Task: estimate the r2SCAN result for monoclinic Zr$_{6}$C$_{5}$O (#12).
Answer: lightness (L*) 63, CIELAB a* (+ red, − green) -2, b* coordinate in CIELAB colour space -3 and C* value in CIELAB color space 4

Q: What does r2SCAN give for orthorhombic BaSrAuSi$_{3}$ (#69)?
A: The lightness (L*) is 71, the CIELAB a* (+ red, − green) is -2, the b* coordinate in CIELAB colour space is 1 and the C* value in CIELAB color space is 2.

Task: estimate the r2SCAN result for cubic La$_{2}$ZnAl (#225).
Answer: lightness (L*) 82, CIELAB a* (+ red, − green) -3, b* coordinate in CIELAB colour space -3 and C* value in CIELAB color space 4

Task: estimate the r2SCAN result for cubic ZrVCo$_{4}$ (#216).
Answer: lightness (L*) 81, CIELAB a* (+ red, − green) 2, b* coordinate in CIELAB colour space -1 and C* value in CIELAB color space 3

Q: What does r2SCAN+rVV10 give for monoclinic TaNi$_{2}$Te$_{2}$S (#11)?
A: The lightness (L*) is 70, the CIELAB a* (+ red, − green) is 3, the b* coordinate in CIELAB colour space is -1 and the C* value in CIELAB color space is 3.

Task: estimate the r2SCAN result for tetragonal MgCu$_{4}$ZnIn$_{2}$ (#123).
Answer: lightness (L*) 85, CIELAB a* (+ red, − green) -1, b* coordinate in CIELAB colour space -2 and C* value in CIELAB color space 2

Q: What does r2SCAN give for trigonal La$_{4}$Ag$_{3}$Au$_{2}$ (#164)?
A: The lightness (L*) is 81, the CIELAB a* (+ red, − green) is 4, the b* coordinate in CIELAB colour space is 9 and the C* value in CIELAB color space is 9.

Task: estimate the r2SCAN result for RhPt3Ge4 (Pm).
Answer: lightness (L*) 76, CIELAB a* (+ red, − green) -1, b* coordinate in CIELAB colour space -3 and C* value in CIELAB color space 3